Crystal & Symmetry & Case & Theory & Remark & ⁹³Nb Fermi contact hyperfine coupling a$_{iso}$ [MHz] & Anisotropic hyperfine constant b of ⁹³Nb (A∥ = a + 2b) [MHz] \\
\hline
monoclinic HfO$_2$ & P2$_1$/c, #14 & Mg-for-Hf substitution next to a Nb-for-Hf substitution (Mg$_{\mathrm{Hf}}$–Nb$_{\mathrm{Hf}}$), charge 0, spin 1/2, about C1 symmetry, nucleus: Nb with 7 O at 1.84 to 2.31 Å, part of the defect, 4.24 Å from the atom with the most spin & PBEsol on HSE06 geometries & transition-metal guests' couplings missed their lab check; this charge is never the stable one & -0.90 & 0.16 \\